DFT results

DSH predicts that Cs2InH5 (space group P4/mmm) has a calculated minimum direct band gap of 4.146 eV. HSE gives In3GaBP5 (space group R3m) (on the lattice of In3GaBAs5) a calculated minimum direct band gap of 0.409 eV. HSE predicts that Tl2ZnF4 (space group I4/mmm) (+1% (001) biaxial strain) has a calculated minimum direct band gap of 4.968 eV, a median ħω of optical transitions of 8.791 eV, a total energy per atom referenced to zero strain of 0.410 meV atom⁻¹ and an average in-plane stress (tensile positive) of 0.596 GPa. r2SCAN-L predicts that SnPt3S8 (space group P-3m1) has a calculated minimum direct band gap of 1.173 eV. r2SCAN+D3(BJ) predicts that Hf2SnS4Se2 (space group P3m1) (-0.75% (0001) biaxial strain) has a calculated minimum direct band gap of 1.594 eV. HSEsol gives Pb5Te2I6 (space group C2/m) a calculated minimum direct band gap of 1.887 eV. HSE gives Na4Co3IrTe8 (space group R-3m) (on the lattice of Ag4Co3IrTe8) a calculated minimum direct band gap of 0.988 eV. DFT-LDA gives Ag2InGaGeO6 (space group C2) a calculated minimum direct band gap of 0.806 eV.